crystal	space group	case	functional	remark	formation energy [eV]
monoclinic AlInGaPSb2	P2_1	neutral antisite Sb on the P sublattice, 24-atom supercell, elemental reference states	r2SCAN meta-GGA	-	0.5
tetragonal Ba2TiO4	I4/mmm	neutral interstitial Ba, 35-atom supercell, elemental reference states	DFT (PBEsol)	doubtful	5.1
orthorhombic ordered MgGa1.5Al0.5O4	Imm2	neutral missing Ga atom (6-fold site), 28-atom supercell, elemental reference states	r2SCAN meta-GGA	doubtful: it includes the strain energy of another functional's geometry	9.9
triclinic GaSiGe2	P1	neutral interstitial Ge, 32-atom supercell, elemental reference states	PET-OMat-S (machine-learned potential)	doubtful: it relaxed to a cell whose proportions differ from the given one's by over 8%	0.5
rhombohedral CdPtF6	R-3	neutral interstitial Cd, 32-atom supercell, elemental reference states	DFT-LDA	doubtful: it includes the strain energy of another functional's geometry	-0.8
orthorhombic ordered TiPtGe0.75Si0.25	Amm2	neutral missing Ti atom (site 1 of 3), 24-atom supercell, elemental reference states	r2SCAN meta-GGA	doubtful: it includes the strain energy of another functional's geometry	4.5
orthorhombic GeSe	Pnma	neutral missing Se atom, in-plane strain: +2% biaxial, plane: (100), cell size: 32 atoms, μ_Se at the Se-rich limit	DFT (PBE)	doubtful: it includes the strain energy of another functional's geometry	2.2
rhombohedral CdZn5O6	R3	neutral missing Zn atom (site 1 of 3), 24-atom supercell, elemental reference states	SevenNet-l3i5 (machine-learned potential)	-	5.2